First-principles data

1. Ti3W2O12 [Pbcn]: DFT (r2SCAN) atomic volume 16.4 Å3/atom
2. K2LiZnF6 [Fm-3m, No. 225]: DFT (r2SCAN) atomic volume 12.5 Å3/atom
3. KAgS [Pnma, No. 62]: r²SCAN+rVV10 atomic volume 30.5 Å3/atom
4. AgTa2Te4 [Pm, No. 6]: r²SCAN+rVV10 atomic volume 25.7 Å3/atom
5. Ca3Pd4Si4 [I-43m, No. 217]: DFT (r2SCAN) atomic volume 19.5 Å3/atom
6. Ni3Pt4Zn [I4/mmm]: DFT (r2SCAN) atomic volume 13.4 Å3/atom
7. ScGaSi [C2/m, No. 12]: DFT (r2SCAN) atomic volume 16.9 Å3/atom
8. TlAlGeO4 [P31c]: DFT (r2SCAN) atomic volume 15.9 Å3/atom
9. Zr6Zn6N [Fd-3m, No. 227]: DFT (r2SCAN) atomic volume 16.7 Å3/atom
10. Cs4GeCl6 [R-3c]: r²SCAN+rVV10 atomic volume 35.4 Å3/atom
11. Y2BiP [R-3m]: r²SCAN+rVV10 atomic volume 26.6 Å3/atom
12. orthorhombic M-type lanthanum hexaferrite: r²SCAN+U atomic volume 10.8 Å3/atom